Simulation summary

With PET-OMat-S (machine-learned potential), we obtain for MoCu2 in I4/mmm (remark: without LO-TO splitting) a highest zone-center phonon frequency of 220 cm-1.
With MACE-MPA-0 (machine-learned potential), we obtain for MgCdInBi in Pmmm (remark: doubtful: it relaxed to a cell whose proportions differ from the given one's by over 8%; without LO-TO splitting) a highest zone-center phonon frequency of 153 cm-1.
Calculations on Pb3Sn2SeTe4 in R3m with PET-OMAD-S (machine-learned potential) (remark: without LO-TO splitting) yield a highest zone-center phonon frequency of 138 cm-1.
Calculations on WC-type zirconium monosulfide in P-6m2 (+1% (10-10) biaxial strain) with PET-OMAD-S (machine-learned potential) (remark: without LO-TO splitting) yield a highest zone-center phonon frequency of 323 cm-1.
Calculations on ordered Cd0.125Mg0.875O in P3m1 with r²SCAN+D3(BJ) (remark: without LO-TO splitting) yield a highest zone-center phonon frequency of 591 cm-1.
With HSE06, we obtain for tetragonal yttrium dicarbide (-2% [110] uniaxial strain) (remark: without LO-TO splitting) a highest zone-center phonon frequency of 1719 cm-1.
Calculations on PtFe2 in Fm-3m with r2SCAN (remark: without LO-TO splitting) yield a highest zone-center phonon frequency of 215 cm-1.
With HSE06, we obtain for PtZn2Cu in Cmmm (remark: without LO-TO splitting) a highest zone-center phonon frequency of 224 cm-1.